Computed values

According to hybrid DFT (HSE06), CaLaAl₃O₇ (Cmm2, no. 35) has a calculated electronic band gap of 6.04 eV. At the DFT (r2SCAN) level, HfMnAs2 (P-3m1) shows a principal component of the electric field gradient at the hafnium site of -6.11 ×10²¹ V/m², a Hf-site field-gradient asymmetry parameter of 0.00, a magnitude of e²qQ/h at the Hf site of 498 MHz, a highest nuclear quadrupole resonance frequency of hafnium of 107 MHz, a principal component of the electric field gradient at the manganese site of -1.55 ×10²¹ V/m² and a Mn-site field-gradient asymmetry parameter of 0.00. According to DFT (r2SCAN), CaPdZnGa (R3m, no. 160) has a real part of the relative permittivity at 633 nm of -10 and a dielectric loss factor ε″ at 633 nm wavelength of 8.1. At the r2SCAN+rVV10 level, C₁₂H₁₆FNO₄ (P1̄, no. 2) shows a number of electrons in occupied 2p states per N atom of 3.7, an occupied N 2p band centre relative to the VBM of -7.10 eV, a number of electrons in occupied 2p states per F atom of 5.2 and an occupied F 2p band centre relative to the VBM of -6.05 eV. According to DFT (r2SCAN), Pd2Sn4Sb (R-3m) has a N(EF) of 0.48 per eV per atom. According to DFT (r2SCAN), La₆RhAu₂C (P2₁/c, no. 14) has a mean atomic volume of 28.7 Å³/atom. At the DFT (r2SCAN) level, ZrTi₂Sb (Cmcm, no. 63) shows a 4d-projected local density of states at the Fermi level per eV per zirconium atom of 0.73, a 3d-projected local density of states at the Fermi level per eV per titanium atom of 0.56, a 5s-projected local density of states at the Fermi level per eV per antimony atom of 0.003 and a 5p-projected local density of states at the Fermi level per eV per antimony atom of 0.081. At the DFT (r2SCAN) level, HfNb15 (Pm-3m) shows a mean atomic volume of 18.3 Å³/atom. At the DFT (r2SCAN) level, IrPtZnGa (F4̄3m, no. 216) shows a mean Bader charge on iridium atoms of -0.79 e, a mean Bader charge on platinum atoms of -0.78 e, a mean Bader charge on zinc atoms of 0.68 e and a mean Bader charge on gallium atoms of 0.89 e. At the DFT (r2SCAN) level, Ca₄TaN₄ (P1̄, no. 2) shows an elastic constant C24 of 6.2 GPa, an elastic constant C25 of 7.6 GPa, an elastic constant C26 of 3.7 GPa, an elastic constant C34 of -12.7 GPa, an elastic constant C35 of 4.1 GPa and an elastic constant C36 of 16.5 GPa. According to DFT (r2SCAN), Sr₄MgIn₃ (R3̄m, no. 166) has a shear modulus μ of 18.6 GPa, a Young's modulus of 45.8 GPa, a Poisson ratio of 0.23, a crystal density of 4.39 g cm⁻³, a bulk modulus B of 28.3 GPa and a universal anisotropy index A^U of 2.0. At the DFT (r2SCAN) level, Hf₂ZnSb₃ (P4̄m2, no. 115) shows a plasma energy of 3.94 eV, a square root of the mean-square Fermi velocity of 5.49 ×10⁵ m/s, a λ × ρ0 of 18.7 ×10⁻¹⁶ Ω m², a minimum unscreened plasma frequency of 2.58 eV, a Drude plasma energy (maximum over directions) of 4.47 eV and a resistivity scaling figure of merit ρλ for the best axis of 15.0 ×10⁻¹⁶ Ω m². According to r2SCAN+U, Ca₂ScWO₆ (P2₁/c, no. 14) has a NV (300 K) of 7.7e+19 per cm³, an energy offset ΔE to the next same-spin valence band of 0.09 eV and an energy separation between the spin-up and spin-down valence-band maxima of 2.65 eV. According to r2SCAN+rVV10, Rb3LaSm2Te6 (C2/m) has an electron density-of-states effective mass of 1.4 mₑ, an effective conduction band density of states (300 K) of 3.9e+19 per cm³, a spacing of the two lowest CBs of 0.19 eV, a hole eff. mass of 0.62 mₑ, a m*_DOS,h of 1.2 mₑ and a NV (300 K) of 3.2e+19 per cm³. At the r2SCAN+rVV10 level, KAg₂AsSe₃S (Cm, no. 8) shows a number of electrons in occupied 3p states per K atom of 6.0, an occupied K 3p band centre relative to the VBM of -13.75 eV, a number of electrons in occupied 4d states per Ag atom of 9.8, an occupied Ag 4d band centre relative to the VBM of -3.73 eV, a number of electrons in occupied 4s states per As atom of 1.5 and an occupied As 4s band centre relative to the VBM of -13.13 eV. At the r2SCAN + spin-orbit coupling level, C₈H₁₂ClN₃O₃S (P2₁, no. 4) shows a spin splitting of the valence band of 0.00 meV and a SOC-induced conduction-band spin splitting of 0.00 meV. At the DFT (r2SCAN) level, CeZn₃ (Pnma, no. 62) shows a 5d-projected local density of states at the Fermi level per eV per cerium atom of 1.15, a 4f-projected local density of states at the Fermi level per eV per cerium atom of 1.48 and a 3d-projected local density of states at the Fermi level per eV per zinc atom of 0.011. According to r2SCAN+rVV10, C₃H₅ClCu₂N₄S (C2/c, no. 15) has a mean Bader charge on copper atoms of 0.71 e, a mean Bader charge on carbon atoms of 0.26 e, a mean Bader charge on nitrogen atoms of -0.47 e, a mean Bader charge on hydrogen atoms of 0.05 e, a mean Bader charge on sulfur atoms of 0.12 e and a mean Bader charge on chlorine atoms of -0.66 e. At the DFT (r2SCAN) level, SrCaRh₂Zn (Imm2, no. 44) shows an E_f of -0.42 eV atom⁻¹. At the r2SCAN+rVV10 level, Na4BeCl6 (Cc) shows a conduction-band effective mass at 16° from the c axis of 0.45 mₑ and an effective electron mass m*e (⊥ to that direction) of 0.46 mₑ. At the DFT (r2SCAN) level, Sc6As5S (C2/m) shows an average interband ε₂ between 800 and 2500 nm of 4.5. At the r2SCAN+U+rVV10 level, Cs₂RbCr₂Br₇ (I4/mmm, no. 139) shows a μ_Cr of 3.69 Bohr magnetons. At the DFT (r2SCAN) level, RbLiGaF₆ (Imma, no. 74) shows a dNN(Ga–F) of 1.86 angstrom, a dNN(Li–F) of 1.96 angstrom and a dNN(Rb–F) of 2.92 angstrom. According to DFT (r2SCAN), GeSi (P3̄m1, no. 164) has an electron effective mass of 0.23 mₑ.